DFT results

r2SCAN meta-GGA run on LaMg2Zn (Cmcm) finished: average Bader volume of La = 28.6 Å³, average Bader volume of Mg = 14.3 Å³, average Bader volume of Zn = 41.8 Å³
r2SCAN meta-GGA run on Mn2GaCr3Se8 (R-3m) finished: m*_DOS (electrons) = 0.28 mₑ, NC (300 K) = 3.8e+18 per cm³, energy of the next same-spin conduction band above the lowest conduction band = 0.71 eV, mh = 1.3 mₑ, valence-band density-of-states effective mass = 2.4 mₑ, effective DOS Nv (T = 300 K) = 9.5e+19 per cm³
r2SCAN+rVV10 run on monoclinic Ag₂SnTe₃ (Cc) finished: average Bader volume of Ag = 25.3 Å³, average Bader volume of Sn = 26.8 Å³, average Bader volume of Te = 39.8 Å³
r2SCAN+rVV10 run on rhombohedral NaLaSeS (R3m) finished: mean atomic volume = 26.5 A^3/atom
r2SCAN meta-GGA run on orthorhombic HfAu₄Ga (Cmmm) finished: density of states at the Fermi level = 0.22 per eV per atom
r2SCAN meta-GGA run on MgNi11 (C2/m) (remark: metallic, and in good metals electrons carry most of the heat) finished: ratio of bulk to shear moduli (K/G) = 2.00, longitudinal speed of sound = 6.12 km s⁻¹, vt = 3.35 km s⁻¹, Debye velocity = 3.74 km s⁻¹, θ_Debye = 502 K, amorphous limit of the lattice thermal conductivity = 1.5 W/(m K)
r2SCAN meta-GGA run on trigonal NaAgPtF₆ (P-31c) finished: in-plane (ab) electron effective mass = 4.4 mₑ, electron effective mass along [001] = 1.9 mₑ
r2SCAN meta-GGA run on tetragonal PuSe₂ (P4/nmm) finished: ωp = 4.33 eV, root-mean-square Fermi velocity = 4.82 ×10⁵ m/s, product of resistivity and mean free path = 21.8 ×10⁻¹⁶ Ω m², smallest intraband plasma frequency = 0.44 eV, largest principal plasma frequency = 5.29 eV, resistivity × MFP along the best axis = 14.8 ×10⁻¹⁶ Ω m²